Simulation summary

Crystal; Space group; Theory; Volume [Å³/atom]
Ac3Ge2S3; I4/mmm, #139; r²SCAN+rVV10; 27.8
RhAuZn2; P4/mmm, #123; r2SCAN meta-GGA; 14.3
CsCd4Sb2I3; P-4m2, #115; r²SCAN+rVV10; 39.0
K2Li2Th3P4; R-3m, #166; r²SCAN+rVV10; 26.7
SrPtGa3; Cmcm; r2SCAN meta-GGA; 20.1
Ba2CdWO6; P-3m1; HSE06 hybrid DFT; 17.2
Pt4Sn3Sb2Se3; R3; r2SCAN meta-GGA; 21.6
Cs2Ag2Cl; P4/mmm, #123; r²SCAN+rVV10; 32.2
KHgP; P6_3/mmc, #194; r²SCAN+rVV10; 26.9
Ga2Al4O9; P-3c1, #165; r2SCAN meta-GGA; 8.9
Ba3SrPb3Si; Imm2, #44; r2SCAN meta-GGA; 38.0
NaLi2VO4; I-42m, #121; r2SCAN meta-GGA; 11.3
TbNi2Si6; Cmcm, #63; r2SCAN meta-GGA; 15.3
Sr2LaN2; P-3m1, #164; r2SCAN meta-GGA; 25.1
Cs2GeI4; Fmm2; r²SCAN+rVV10; 46.2
BiSbI4Cl2; Cm, #8; r²SCAN+D4; 40.4